With r2SCAN+rVV10, we obtain for the reaction O-H* + NbCl5 → O-NbCl4* + HCl (first ligand exchange) on hydroxylated monoclinic HfO2(-111), with 2.3 terminal OH and 2.3 bridging OH per nm² (1.31 nm² cell) (remark: includes a rearrangement of the surface; other bonds change too) a zero-point correction to the adsorption energy of the unreacted molecule of 0.03 eV.

With r2SCAN+rVV10, we obtain for the etch step F2(g) → F (on a further Si) + F (on the site's neighbour Ge and the site's own Si), with the surface's Ge-Si (the named bond) parted (the first reaction of F2 near the Si-Ge back bond of (*Ge)2(*GeF)SiF; Ge in place of three of the site's Si neighbours) on Si(100)-(2×1), with one F on each dimer atom (1.18 nm² cell) a ΔZPE for reactant adsorption of 0.03 eV and a zero-point energy difference, product minus isolated reactants of 0.05 eV.

With r2SCAN+rVV10, we obtain for the reaction Ge-H* + Ti(OiPr)4 → Ge-OiPr* + TiH(OiPr)3 (ligand's swap with surface hydrogen) on Ge(100)-(2×1) with H-Ge-Ge-H surface dimers (in-plane supercell area 1.28 nm²) a zero-point correction to E_ads before reaction of 0.01 eV and a ΔE_ZPE of the overall reaction, from separated reactants to separated products of -0.02 eV.